DFT results

Q: What does r²SCAN give for As substituting for Si in Y5Si3 (space group P63/mcm) (1 in 12)?
A: The lattice parameter a is 8.457 Å, the cell length c is 6.379 Å, the mean distance between the dopant and its 11 nearest neighbours is 3.227 Å and the lattice volume change on a per-atom basis is -0.287 %.